the reaction Ir(CH2CHCH2)* + O* → Ir* + CH2CH(CH2)O* on Ir(100) | r²SCAN+rVV10//rev-vdW-DF2 (remark: this method puts whole depositions too far uphill) | reaction energy at infinite separation of the adsorbed species 0.24 eV
cubic trinickel silicide (Pm3̄m), neutral Ni vacancy (V_Ni), rich limits from the elemental reference phases or the onset of spontaneous vacancy formation, neglecting secondary compound phases | r²SCAN (remark: not checked against measurements) | E_f (Ni-rich) 1.57 eV | E_f (Si-rich) 0.99 eV
cubic cobalt metal (Fm3̄m), interstitial C paired with interstitial O, supercell size: 108 sites | RPBE on rescaled r²SCAN geometries (remark: not checked against measurements) | binding energy (most stable structure identified, positive for attraction and negative for repulsion) -0.027 eV
breaking of the Si-N bond in a cluster model of SiCN, Si(OH)₃-N(CH₃)SiH₃, on reaction with F⁻ in the aqueous phase, 3 additional explicit water molecules, 1 M etchant, associative mechanism | LC-ωPBE-D3(BJ)/SMD//B3LYP-D4 (remark: this method missed its lab check; the change with temperature is unreliable; ωB97M-V's Si-N barriers are far below those from measured etch rates) | decadic logarithm of the Eyring–Polanyi rate per bond in s⁻¹ at 80 °C with etchant at 1 mol dm⁻³ 1.1
tetragonal CNTi₂ (I4₁/amd), vacancy-mediated Ni diffusion, ordered-alloy cell, substitutional defect at Ti as a complex with a Ti monovacancy | PBEsol on r²SCAN geometries (remark: not checked against measurements) | solute–vacancy binding enthalpy at 0 K (positive when the pair is bound) 0.15 eV
wet-etch step in which HF in water breaks the Sn-O bond of the SnO₂ cluster model Sn(OH)₃-OSn(OH)₃, with 6 extra explicit water molecules and 1 M etchant, route where the new group first attaches to the metal | ωB97M-V/C-PCM//B3LYP-D4 (remark: this method missed its lab check; includes the metal's uptake of water; the metal may hold too few waters; forms with a further bridge, which can be much lower, were left out) | relative Gibbs energy of the pre-reactive complex (25 °C, separated reactants as zero) -124.0 kJ mol⁻¹ | Gibbs energy change at 25 °C on going from the separated reactants to transition state 1 (Sn-F formation accompanied by 2 H transfers) -84.3 kJ mol⁻¹ | G(first intermediate) − G(separated reactants) at 25 °C (intermediate with the bond intact and a new non-water group on the metal) -155.6 kJ mol⁻¹ | ΔG of the second intermediate vs. separated reactants (bond intact, new ligand other than H2O on the metal, 25 °C) -96.0 kJ mol⁻¹ | relative Gibbs energy of the post-reaction complex (25 °C, separated reactants as zero) -126.5 kJ mol⁻¹
amorphous In-Zn oxide (In:Zn = 1:1), O atom (neighbours Zn at 1.90 Å (which has 4 O), Zn at 1.99 Å (5 O), In at 2.03 Å (4 O); 3.15 Å from the defect) at an O vacancy holding one H (charge +1; as H on metal; the missing O was bonded to 1 In and 2 Zn; nearest metals Zn at 1.8 Å, Zn at 1.9 Å, In at 2.4 Å, In at 3.4 Å and Zn at 3.5 Å) | r²SCAN (remark: such values missed their lab check; a learned potential made the glass) | ¹⁷O C_Q -3.39 MHz | quadrupole asymmetry parameter η 0.76
Ge(111) with a monolayer of H (one on each outermost Ge atom), etch step (*Ge)GeF3 → *GeF + GeF2(g) (GeF2 leaving), 1.25 nm² surface cell | RPBE//r²SCAN+rVV10 (remark: r2SCAN+rVV10 missed its lab check on desorption) | reaction energy to separated products 0.46 eV
substrate-free Hf₀.₅Zr₀.₅O₂ film 5 cation layers thick, cut parallel to the (101) plane of the tetragonal P42/nmc crystal, 3.6 × 3.6 × 5.2 Å indexing cell, Hf,Zr alternating planes, 2 N for 3 O, 1× on each face per 45 Å² | r²SCAN+rVV10 (remark: not checked against measurements; it may have no barrier to the lower form; only metastable; the k-mesh can miss a band edge) | χ (face with higher E_vac) 2.59 eV | EA (lower-vacuum-level face) 2.24 eV
Si(100)-2×1 with the dangling bond of every dimer atom saturated by one F, etch step (*Si)2(*SiF)SnF + F2(g) → (*Si)2SnF2 + *SiF2 (F2 breaking the Sn-Si dimer bond; Sn in place of the reacting Si atom), 1.18 nm² surface cell | HSE06-D3(BJ)//r²SCAN+rVV10 (remark: not checked against measurements) | product energy relative to the separated reactants -7.32 eV
a shorted capacitor of wurtzite Zn0.67Mg0.33O (0001) between Al-ended RuAl(001) electrodes, 8 cation planes thick, ordered alloy with zigzag chains of the rarer cation, CsCl-type RuAl strained to fit the film, abrupt single-domain model | LDA on r²SCAN+rVV10 geometries (remark: not checked against measurements; the electrode is strained by up to 5.9%; sensitive to the k-mesh; carriers spilled into the film in r2SCAN+rVV10, so barriers and fields reflect a pinned band edge, not the interface) | out-of-plane internal field E_int in the film (positive if parallel to the polarization) -1.6 MV/cm
bixbyite In2O3 (Ia-3), Se on O's site, charge +4, Se relaxed off the site, like an interstitial beside a vacancy, no free-carrier scattering, 1e20 defects/cm³ | r²SCAN + T-matrix and Boltzmann transport (remark: this method missed its lab check on dopants that give free carriers; the defect's scattering is probably a little low) | avg. phonon-defect relaxation rate 1/τ_def (f = 0.5 THz) 0.39 ns⁻¹ | avg. phonon-defect relaxation rate 1/τ_def (f = 1 THz) 8.3 ns⁻¹ | avg. phonon-defect relaxation rate 1/τ_def (f = 1.5 THz) 94 ns⁻¹ | avg. phonon-defect relaxation rate 1/τ_def (f = 2 THz) 210 ns⁻¹ | avg. phonon-defect relaxation rate 1/τ_def (f = 3 THz) 200 ns⁻¹ | avg. phonon-defect relaxation rate 1/τ_def (f = 4 THz) 170 ns⁻¹
amorphous SiOₓ with x = 1.5 (modelled as Si44O66), reaction Si-O + HCl → Si-Cl + H-O of one molecule with one Si-O bond, at one 1.63 Å bond picked as typical, with the attacked Si bonded to 3 O and 1 Si, and the leaving O to 2 Si at an angle of 146° to the bond | rev-vdW-DF2 on r²SCAN+rVV10 geometries (remark: barely checked against measurements; the glass is a bond-switching model; probably about 0.2 eV too low, to judge by coupled cluster on molecules; the attacked bond doesn't fully break) | TS energy (relative to the isolated molecule and bare glass) 1.29 eV | transition-state energy above the molecule's lowest state beside the bond 1.02 eV
gaseous NbCl5(PMe3), name: pentachloro(trimethylphosphine)niobium | binary-encounter-Bethe (BEB) theory on Hartree-Fock orbitals with an ωB97M-V threshold (remark: not checked against measurements) | total electron ionization cross section at 70 eV 30.3 Å² | total electron ionization cross section at 100 eV 29.3 Å² | total electron ionization cross section at 200 eV 22.9 Å² | total electron ionization cross section at 500 eV 13.2 Å² | total electron ionization cross section at 1000 eV 7.98 Å²
amorphous mixed oxide of indium, gallium and zinc in the atomic proportions 10:1:1, O atom (bonded to 3 In at 2.11 to 2.26 Å), quenched structure 6, no defects | r²SCAN (remark: such values missed their lab check; a learned potential made the glass; the sign means little, as η is near 1) | ¹⁷O C_Q 2.12 MHz | quadrupole asymmetry parameter η 0.96
bare α-Al₂O₃ (11̄02) substrate, C atom (bonded to H and 2 C) of intact adsorbed acetylacetone (enol), surface coverage 0.82 nm⁻² | r²SCAN ΔSCF on r²SCAN+rVV10 geometries (remark: at best metastable, as a reacted form is lower) | EB(C 1s) (adsorbate-free surface E_vac = 0, calibrated to one experimental line) 290.86 eV
reactant complex (RC) for the ligand-exchange reaction MoF₅ + SiH₃N(CH₃)₂ → Mo(N(CH₃)₂)F₄ + SiH₃F in the gas phase, 2S+1 = 2 | ωB97X-D3(BJ) | entropy change from the isolated reactants at 298 K and 1 bar -200.7 J/(mol K) | Hirshfeld charge of the first reactant fragment -0.22 e | net spin population on the first reactant fragment 0.98
Ti₃₆Si₂₄N₄₀ (amorphous), melt-quench model | PBEsol (remark: not fully relaxed; a learned potential made the glass) | minimum Si–Si nearest-neighbour separation 2.30 Å | closest Si···Ti contact 2.43 Å | closest Si···N contact 1.68 Å | minimum Ti–Ti nearest-neighbour separation 2.65 Å | closest Ti···N contact 1.85 Å | minimum N–N nearest-neighbour separation 2.41 Å
the gas-phase protolysis B(CH3)3 + CH3OH → B(CH3)2(OCH3) + CH4 | CCSD(T)//ωB97X-D3(BJ) | reaction enthalpy ΔHr (298 K) -144.9 kJ mol⁻¹
monoclinic indium gallium zinc oxide (P2/m), W dopant on an In site (W_In), Ga and Zn ordered in rows, charge +2, spin 1/2, on the In site with 6 O at a mean 2.19 Å, about Ci symmetry, nucleus: Ga with 5 O at 1.86 to 2.11 Å, 3.64 Å from the atom with the most spin, mean of 2 alike | DD-PBE0 on HSE06 geometries (remark: sensitive to the k-mesh) | ⁶⁹Ga quadrupole coupling constant 21.9 MHz | net spin within the atom's Voronoi cell 0.003 electrons
a-Ga-Zn-O (cation ratio Ga:Zn = 5:1), Zn atom (neighbours O at 1.96, 1.96, 2.07 and 2.08 Å; nearest metal Ga at 2.92 Å; 3.93 Å from the defect) at an O vacancy (charge +2; the missing O was bonded to 3 Ga; nearest metals Ga at 1.5 Å, Ga at 2.0 Å, Ga at 2.8 Å, Ga at 3.0 Å and Ga at 3.4 Å) | r²SCAN (remark: such values missed their lab check; a learned potential made the glass) | ⁶⁷Zn quadrupolar coupling constant C_Q 17.7 MHz | quadrupole asymmetry parameter η 0.27
wurtzite ZnO co-doped with Li (8.33% of cation sites) and Y (8.33% of cation sites), cell and ions relaxed to zero stress, single Zn₄₀Li₄Y₄O₄₈ SQS cell | PBEsol (remark: the same calculation in r2SCAN+rVV10 missed its lab check) | ε∞ (E ⊥ c) 4.71 | ion-clamped dielectric constant parallel to c 4.75
amorphous mixed oxide of indium, gallium and zinc in the atomic proportions 3:1:1, In atom (bonded to 6 O; 2.81 Å from the defect) at interstitial H (charge -1; as a hydroxyl; nearest metals Ga at 2.4 Å, Zn at 2.5 Å, In at 2.6 Å, In at 2.8 Å and In at 2.9 Å) | HSE06 on r²SCAN geometries (remark: such values missed their lab check, which had only other elements; a learned potential made the glass; it may ionize in a larger cell; metals trap two of the electrons, and in HSE06 such forms are almost never as stable as charge +1; includes a lasting rearrangement of the glass) | ¹¹⁵In nuclear quadrupole coupling constant (C_Q) -222 MHz
a-Al₂O₃/a-InGaZn₄O₇ stack, Zn atom (bonded to 4 O at 1.89 to 2.21 Å; 2.1 Å from the defect's centre; 0.3 Å into the amorphous InGaZn4O7 from the interface) at an O vacancy (charge +2; 0.1 Å into the amorphous Al2O3 from the interface) in a stack | PBEsol ΔSCF on HSE06 geometries (remark: atoms' shifts narrowly missed their lab check; one small model of the interface; includes a wider rearrangement of the stack) | EB − ⟨EB⟩ for Zn 2p (average taken inside the amorphous InGaZn₄O₇ without the defect) 1.39 eV | Zn 2p initial-state shift with respect to the average binding energy in the interior of the amorphous InGaZn₄O₇ without the defect 1.39 eV | core-hole screening part of the zinc 2p XPS peak shift from the mean position inside the defect-free amorphous InGaZn₄O₇ layer 0.00 eV